formula & system & functional & remark & result \\
\hline
Ge-Si bond breaking by HF(aq) in SiGe modeled as a Ge(GeH$_3$)(SiH$_3$)(OH)-SiH$_3$ cluster & explicit solvation by 3 extra waters, 1 molar etchant, direct channel, not via an adduct & PBE0-D3(BJ)/SMD//B3LYP-D4 & this method missed its lab check; ωB97M-V's barriers for Ge and SiGe are far above those from measured etch rates & ΔG‡(25 °C, largest rise from reactants or any earlier minimum) 152.6 kJ/mol; lg(k/s⁻¹) per bond from Eyring theory at 25 °C and c(etchant) = 1 mol/L -13.9 \\
aqueous cleavage of the Si-Si bond of Si(SiH3)(PH2)(OH)-SiH3 (a cluster model of silicon with phosphorus) by HF2⁻ & 3 additional explicit water molecules, 1 M etchant, associative pathway, not the lowest path found & LC-ωPBE-D3(BJ)/SMD//B3LYP-D4 & this method missed its lab check & ΔG‡(25 °C, largest rise from reactants or any earlier minimum) 95.9 kJ/mol \\
B-O bond breaking by aqueous H$_2$SO$_4$ etchant in a B(OH)$_2$-OSi(OH)$_3$ cluster model of BSG (borosilicate glass) & 3 extra explicit H2O, [preassociated etchant] = 1 M, associative alternative to the lowest-energy path found & ωB97M-V/SMD//B3LYP-D4 & this method missed its lab check & ΔG‡(25 °C, largest rise from reactants or any earlier minimum) 60.7 kJ/mol \\
cleavage of the Al–N bond by aqueous Cl⁻ in the Al(OH)$_2$(H$_2$O)-NHAl(OH)$_2$(H$_2$O) cluster model of AlN & microsolvated by 3 extra waters, 1 mol/L etchant, metal binds the entering ligand first & ωB97M-V/C-PCM//B3LYP-D4 & this method missed its lab check; the metal has fewer neighbors than in many solids, so may react far more easily than its film; the metal may hold too few waters; ωB97M-V's barriers on metals are below measured ones; forms with a further bridge, which can be much lower, were left out & ΔG‡(25 °C, largest rise from reactants or any earlier minimum) 41.1 kJ/mol; lg(k/s⁻¹) per bond from Eyring theory at 25 °C and c(etchant) = 1 mol/L 5.6 \\
Si-Si bond cleavage in SiH$_2$(OH)-SiH$_2$OH (a cluster model of silicon) by HF$_2$⁻ in aqueous solution & 3 additional explicit water molecules, 1 M etchant, associative pathway, not the lowest path found & LC-ωPBE-D3(BJ)/SMD//B3LYP-D4 & this method missed its lab check & ΔG‡(25 °C, largest rise from reactants or any earlier minimum) 95.9 kJ/mol \\
the aqueous cleavage of the Si-F bond of SiH2(SiH3)-F (a cluster model of silicon after a halogen's etch) by acid hydrolysis with H3O⁺ & 3 further explicit waters, etchant at 1 mol/L, associative path & PBE0-D3(BJ)/SMD//B3LYP-D4 & this method missed its lab check; probably too high, as the hydronium must stay beside the bond & ΔG‡(25 °C, largest rise from reactants or any earlier minimum) 71.3 kJ/mol; lg(k/s⁻¹) per bond from Eyring theory at 25 °C and c(etchant) = 1 mol/L 0.3 \\
hydrolysis by H2O(l) of the Si–N linkage in hydrogen-rich nitride or polysilazane modeled as the SiH$_3$-NHSiH$_3$ cluster & extra explicit H2O: 3, medium: pure water, mechanism: associative & r2SCAN-D4/SMD//B3LYP-D4 & this method missed its lab check; ωB97M-V's Si-N barriers are far below those from measured etch rates & ΔG‡(25 °C, largest rise from reactants or any earlier minimum) 86.5 kJ/mol; log10 of the pseudo-first-order Eyring rate constant per bond in s⁻¹ at 25 °C in pure water -2.4 \\
Ge-Si bond breaking by HF(aq) in SiGe modeled as a GeH$_2$(OH)-SiH$_3$ cluster & explicit solvation by 3 extra waters, 1 molar etchant, direct channel, not via an adduct & DLPNO-CCSD(T)/CBS//B3LYP-D4 plus ωB97M-V/SMD solvation & this method missed its lab check; ωB97M-V's barriers for Ge and SiGe are far above those from measured etch rates & ΔG‡(25 °C, largest rise from reactants or any earlier minimum) 168.3 kJ/mol; lg(k/s⁻¹) per bond from Eyring theory at 25 °C and c(etchant) = 1 mol/L -16.7 \\
aqueous cleavage of the Si-Si bond of SiH(OH)-SiH2 in the ring SiH(OH)(SiH2)4 (a cluster model of amorphous silicon) by F⁻ & with 3 extra explicit water molecules and 1 M etchant, via an associative route & ωB97M-V/SMD//B3LYP-D4 & this method missed its lab check & ΔG‡(25 °C, largest rise from reactants or any earlier minimum) 36.4 kJ/mol; lg(k/s⁻¹) per bond from Eyring theory at 25 °C and c(etchant) = 1 mol/L 6.4; log10 of the dilute-limit bimolecular TST rate constant per bond in M⁻¹ s⁻¹ at 25 °C 6.4 \\
Ge-Si bond breaking by HF(aq) in SiGe modeled as a GeH(SiH$_3$)(OH)-SiH$_3$ cluster & 3 extra explicit H2O, [etchant] = 1 M, direct, adduct-free alternative to the lowest pathway found & LC-ωPBE-D3(BJ)/SMD//B3LYP-D4 & this method missed its lab check; ωB97M-V's barriers for Ge and SiGe are far above those from measured etch rates & ΔG‡(25 °C, largest rise from reactants or any earlier minimum) 175.9 kJ/mol \\
the aqueous cleavage of the Si-N bond of Si(NH2)2-NH in the ring Si(NH2)2NH(SiH2NH) (a cluster model of silicon nitride) by H3PO4 & 3 further explicit waters, etchant at 1 mol/L, an alternative to the lowest path found, direct path with no adduct & PBE0-D3(BJ)/SMD//B3LYP-D4 & this method missed its lab check; rough, as a constrained structure stands in for a saddle; ωB97M-V's Si-N barriers are far below those from measured etch rates & ΔG‡(25 °C, largest rise from reactants or any earlier minimum) 20.8 kJ/mol \\
HF-induced Si–O scission in the Si(SiH$_3$)$_3$-OH cluster model of silicon under aqueous conditions & with 3 extra explicit water molecules and 1 M etchant, via an associative route & DLPNO-CCSD(T)/CBS//B3LYP-D4 plus ωB97M-V/SMD solvation & this method missed its lab check & ΔG‡(25 °C, largest rise from reactants or any earlier minimum) 85.8 kJ/mol; lg(k/s⁻¹) per bond from Eyring theory at 25 °C and c(etchant) = 1 mol/L -2.2 \\